amorphous indium gallium tin oxide (In:Ga:Sn = 4:1:1 in atomic ratio) with interstitial hydrogen (number of atoms: 155, sample index: 4) was studied in r²SCAN (remark: a learned potential made the glass; the activation energy is too high, to judge by measurements on In-Ga-Zn oxides), where its long-range migration barrier from the lowest-energy site, charge state +1 equals 1.49 eV.

H_i defect in amorphous Sn-Zn oxide, cation ratio Sn:Zn = 1:2 (number of atoms: 154, sample index: 4) was studied in DD-PBE0 (remark: a learned potential made the glass; the activation energy is too high, to judge by measurements on In-Ga-Zn oxides), where its long-range migration barrier from the lowest-energy site, charge state +1 equals 1.05 eV.

Within DD-PBE0, H_i defect in amorphous In-Sn oxide, cation ratio In:Sn = 9:1 (number of atoms: 153, sample index: 1) (remark: a learned potential made the glass; the activation energy is too high, to judge by measurements on In-Ga-Zn oxides) is found to have a long-range migration barrier from the lowest-energy site, charge state +1 of 1.43 eV.

Within HSE06 (relaxed in HSE06), H_i defect in amorphous In-Sn oxide, cation ratio In:Sn = 5:1 (number of atoms: 155, sample index: 3) (remark: a learned potential made the glass; the activation energy is too high, to judge by measurements on In-Ga-Zn oxides) is found to have a long-range migration barrier from the lowest-energy site, charge state +1 of 1.40 eV.

H_i defect in amorphous In-Hf oxide, cation ratio In:Hf = 5:1 (number of atoms: 155, sample index: 1) was studied in HSE06 (relaxed in HSE06) (remark: a learned potential made the glass; the activation energy is too high, to judge by measurements on In-Ga-Zn oxides), where its long-range migration barrier from the lowest-energy site, charge state +1 equals 1.44 eV.

Within r²SCAN, interstitial H in amorphous In-Sn-Zn oxide (In:Sn:Zn = 4:1:1) (150-atom sample no. 3) (remark: a learned potential made the glass; the activation energy is too high, to judge by measurements on In-Ga-Zn oxides) is found to have a long-range migration barrier from the lowest-energy site, charge state +1 of 1.19 eV.